{"formula": "VNbO4", "sg": "Cmmm", "xc": "PET-OMat-S (machine-learned potential)", "structural energy difference relative to the P-421m form [meV per atom]": 26.41}